First-principles data

According to SevenNet-0+D3(BJ) (machine-learned potential), Ti2BaO5 [#5] has a formation energy of -3.20 eV atom⁻¹.